{"formula": "gallium zinc oxide (amorphous, 1 Ga per 1 Zn)", "case": "Ga atom (bonded to 4 O; 3.91 Å from the defect) at interstitial H (charge -1; as H on metal; nearest metals Zn at 1.6 Å, Zn at 1.8 Å, Ga at 3.1 Å, Ga at 3.1 Å and Zn at 3.3 Å)", "xc": "r2SCAN", "remark": "not checked against measurements; a learned potential made the glass; usually not the lowest form at this charge; without the cell's charged background, about 0.2 eV higher per unit of positive charge; with the core hole its sign may differ", "initial-state contribution to the Ga 1s binding energy shift from the average over Ga atoms in the defect-free film [eV]": 0.27, "Ga 1s binding energy shift in the initial-state approximation, relative to the same atom without the defect [eV]": 0.05}
{"formula": "gallium zinc oxide (amorphous, 5 Ga per 1 Zn)", "case": "Ga atom (bonded to 4 O; 2.90 Å from the defect) at an O vacancy holding two H (charge 0; as two H on metals; the missing O was bonded to 2 Ga and 1 Zn; nearest metals Ga at 1.7 Å, Ga at 1.9 Å, Zn at 2.0 Å, Ga at 3.0 Å and Ga at 3.2 Å)", "xc": "r2SCAN", "remark": "not checked against measurements; a learned potential made the glass; with the core hole its sign may differ", "initial-state contribution to the Ga 1s binding energy shift from the average over Ga atoms in the defect-free film [eV]": -0.21, "Ga 1s binding energy shift in the initial-state approximation, relative to the same atom without the defect [eV]": 0.09}